DFT results

r2SCAN+rVV10 predicts that Cl/In0.5Ga0.5As(110) with 4.1 Cl atoms nm⁻² adsorbed on the originally clean surface (1.46 nm² supercell) (remark: a rebuilt layer, which a real surface needn't reach; from a provisional projection; the alloy is an ordered stand-in) has a mean ICOHP of the intact As–Ga back bonds before modification, for surface As bonded to 1 Cl of the added atoms of -5.09 eV and a mean ICOHP of remaining arsenic–gallium back bonds after the modification at surface As attached to 1 added Cl of -4.48 eV.